DFT results

Calculations on Al2Co3NiPtTi3 (Cm, No. 8) with r2SCAN yield a shortest center-to-vertex distance in the Pt coordination polyhedron of 2.596 Å and a longest Pt bond length in the first coordination shell of 3.019 Å.

With r2SCAN, we obtain for Al4Co2Ni3Pt3 (Pm, No. 6) a shortest center-to-vertex distance in the Pt coordination polyhedron of 2.535 Å and a longest Pt bond length in the first coordination shell of 2.778 Å.

Calculations on Ca2PtRhSi2 (P21/m, No. 11) with r2SCAN yield a shortest center-to-vertex distance in the Pt coordination polyhedron of 2.473 Å and a longest Pt bond length in the first coordination shell of 3.161 Å.